Simulation summary

1. amorphous HfO2 film surface with an areal OH density of 6.7/nm², reaction C2H6ClOSi* + H* → C2H7ClOSi at a full inhibitor layer of dichlorodimethylsilane (bound by SiMe2Cl2 + H* → SiC2H6Cl* + HCl; 3.3 per nm²), supercell area of 1.19 nm²: transition-state theory on HSE06-D3(BJ)//r2SCAN+rVV10 (remark: r2SCAN+rVV10 missed its lab check on layers' densities and losses; one patch of a glass that a learned potential made; the loss may only thin the layer; the saddle may be that of another motion) log10 of the net rate per site in s⁻¹ at 150 °C, ignoring competing reactions 0.3, log10 of the net rate per site in s⁻¹ at 250 °C, ignoring competing reactions 4.0, log10 of the net rate per site in s⁻¹ at 350 °C, ignoring competing reactions 6.4, log10 of the net rate per site in s⁻¹ at 450 °C, ignoring competing reactions 8.0
2. pristine (100) surface of TiN, reaction [C6H5N]H* + Y(MeCp)3 → [C6H5N]Y(MeCp)2* + MeCpH (Y(MeCp)3 = tris(methylcyclopentadienyl)yttrium) at a full inhibitor layer of aniline (bound by aniline → C6H6N* + ½ H2; 4.5 per nm²), less one molecule per cell,, cell footprint 1.78 nm², gas pressure set to 10 Pa: transition-state theory on optB88-vdW//r2SCAN+rVV10 (remark: not checked against measurements; from a constrained structure, not a true saddle; the final products' energy is unknown; with estimated vibrations) log10 of the net rate per site in s⁻¹ at 150 °C, ignoring competing reactions -35.5, log10 of the net rate per site in s⁻¹ at 250 °C, ignoring competing reactions -29.2, log10 of the net rate per site in s⁻¹ at 350 °C, ignoring competing reactions -24.9
3. amorphous SiO2 film surface with an areal OH density of 4.1/nm², reaction O-[C10H23Si]* + HfCp(NMe2)3 → O-Hf(C5H5)(NMe2)2* + [C10H23Si]NMe2 (HfCp(NMe2)3 = (cyclopentadienyl)tris(dimethylamido)hafnium) at a full inhibitor layer of (dimethylamino)dimethyl(octyl)silane (bound by SiMe2(nOct)(NMe2) + H* → SiC10H23* + C2H7N; 2.8 per nm²), cell footprint 1.45 nm², gas pressure set to 10 Pa: transition-state theory on optB88-vdW//r2SCAN+rVV10 (remark: not checked against measurements; a higher saddle may lie on the way; a spectator ligand has slipped on or left its metal; an unconfirmed saddle; one patch of a glass that a learned potential made; the separated products may be too high; the slab has a lower form; with estimated vibrations) log10 of the net rate per site in s⁻¹ at 150 °C, ignoring competing reactions -36.3, log10 of the net rate per site in s⁻¹ at 250 °C, ignoring competing reactions -29.6, log10 of the net rate per site in s⁻¹ at 350 °C, ignoring competing reactions -25.6